We ran rVV10 on AlB3N4 (Amm2, orthorhombic) (at 2 gigapascals) and found that its maximum first-shell bond length around nitrogen is 1.666 angstrom and its (V − V_0)/V_0 is -4.718 %.

When In2NSb (Cm, monoclinic) (uniaxial [100] strain of -3.6%) is calculated with PBEsol, the maximum first-shell bond length around nitrogen is 2.251 angstrom and the average transverse strain is 1.141 %.

We ran r2SCAN on Ta2Nb2CN3 (Cm) (+1.5% uniaxial strain along [100]) and found that its maximum first-shell bond length around nitrogen is 2.350 angstrom and its average transverse strain is -0.516 %.

When YIn2N3 (Immm, orthorhombic) is calculated with PBE, the maximum first-shell bond length around nitrogen is 2.424 angstrom.

When ScAlN2 (C2/m, monoclinic) (uniaxial [001] strain of -1%) is calculated with PBEsol, the maximum first-shell bond length around nitrogen is 2.224 angstrom and the average transverse strain is 0.202 %.

When AlB5N6 (Amm2, orthorhombic) (at 1.5 gigapascals) is calculated with rev-vdW-DF2, the maximum first-shell bond length around nitrogen is 1.538 angstrom and the (V − V_0)/V_0 is -3.932 %.

We ran PBE on InGa2Al3N6 (Cm, monoclinic) (at 16 gigapascals) and found that its maximum first-shell bond length around nitrogen is 2.082 angstrom and its (V − V_0)/V_0 is -7.616 %.

We ran r2SCAN on B3N2P (Imm2, orthorhombic) (uniaxial [100] strain of +0.8%) and found that its maximum first-shell bond length around nitrogen is 1.677 angstrom and its average transverse strain is -0.086 %.